crystal & space group & case & theory & remark & result \\
\hline
low quartz (silica) & - & (C$_\text{Si}$–N$_\text{O}$) defect complex, charge -1, C1 symmetry, local vibrational mode: the 4th highest of 4, mostly of atoms other than the defect's N and C, in a phonon gap & r2SCAN meta-GGA & the structure may be metastable in r2SCAN & mode kinetic energy fraction on O at 1.45 Å from the defect's C 0.34; fraction of the mode's kinetic energy on a nearby Si atom (larger contribution of 2 such atoms) 0.20; mode kinetic energy fraction on O at 1.46 Å from the defect's C 0.18; squared amplitude of the normalized mass-weighted eigenvector on a nearby Si atom (smaller value of 2 such atoms) 0.14; kinetic energy distribution (KED) fraction for the C atom in the defect 0.06 \\
gallium nitride & - & (S$_\text{N}$–N$_\text{i}$) defect complex, charge 0, Cs symmetry, local vibrational mode: the 3rd highest of 4, an asymmetric Ga-S-Ga stretch, in a phonon gap & r2SCAN meta-GGA & - & kinetic energy distribution (KED) fraction for the S atom in the defect 0.60; fraction of the mode's kinetic energy on a Ga atom 2.15 Å from the defect's S atom 0.08; fraction of the mode's kinetic energy on a Ga atom 2.16 Å from the defect's S atom 0.07; vibration angle of the defect's S atom with respect to the c-axis 44 deg \\
silicon & - & C$_\text{i}$, charge -1, Cs symmetry, local vibrational mode: the 2nd highest of 2 & r2SCAN meta-GGA & - & kinetic energy distribution (KED) fraction for the C atom in the defect 0.74; fraction of the mode's kinetic energy on a Si atom 1.76 Å from the defect's C atom 0.20; fraction of the mode's kinetic energy on a Si atom 1.80 Å from the defect's C atom 0.05; angle between ⟨100⟩ and the displacement of the defect C atom 23 deg \\
monoclinic hafnium oxide & P2$_1$/c & (H$_\text{i}$–N$_\text{i}$) defect complex, charge +2, C1 symmetry, local vibrational mode: the 4th highest of 4 & r2SCAN meta-GGA & the structure may be metastable in r2SCAN & kinetic energy distribution (KED) fraction for the N atom in the defect 0.58; mode kinetic energy fraction on O at 1.43 Å from the defect's N 0.21; mode kinetic energy fraction on O at 1.44 Å from the defect's N 0.18 \\